With r²SCAN+rVV10, we obtain for the reaction iPrOH → C3H7O* + H* (by C-H scission; iPrOH = isopropanol) on bare Mo(110) slab (1.12 nm² cell) a Bader charge of the reacting C atom at the transition state of -0.23 e and a Bader charge of the reacting H atom at the transition state of -0.20 e.
With r²SCAN+rVV10, we obtain for the reaction Ru(tmm)(CO)3 → Ru(tmm)(CO)2* + CO* (Ru(tmm)(CO)3 = tricarbonyl(trimethylenemethane)ruthenium) at a full inhibitor layer of HCOOH (bound by HCOOH → CHO2* + ½ H2; 7.6 per nm²) on bare Ru(0001) slab (1.57 nm² cell) (remark: the inhibitors move aside, over an unknown barrier) a Bader charge of the reacting C atom at the transition state of 1.23 e.
With r²SCAN+rVV10, we obtain for the reaction C-H* + RuO4 → C-(RuO4·H)* at a full inhibitor layer of butyltrihydroxysilane (bound by Si(nBu)(OH)3 → SiC4H11O3* + H*; 2.8 per nm²) on methylated a-SiO2 slab modeling SiOCH, bearing 2.8 Si-CH3 groups and 1.4 OH groups per nm² (1.45 nm² cell) (remark: an unconfirmed saddle; one patch of a glass that a learned potential made; the slab may have a lower form) a Bader charge of the reacting C atom at the transition state of -0.80 e and a Bader charge of the reacting H atom at the transition state of 0.46 e.
With r²SCAN+rVV10, we obtain for the reaction thiophene → C4H4S* (with its ring open) on bare W(110) (1.13 nm² cell) (remark: the saddle may be that of another motion) a Bader charge of the reacting C atom at the transition state of -0.38 e and a Bader charge of the reacting S atom at the transition state of -0.11 e.
With r²SCAN+rVV10, we obtain for the reaction Ru(EtCp)2 → C14H17Ru* + H* (by C-H scission; Ru(EtCp)2 = bis(ethylcyclopentadienyl)ruthenium) at a full inhibitor layer of iodoethane (bound by EtI → C2H5* + I*; 2.7 per nm²) on bare Cu(111) slab (1.48 nm² cell) a Bader charge of the reacting C atom at the transition state of -0.29 e and a Bader charge of the reacting H atom at the transition state of -0.10 e.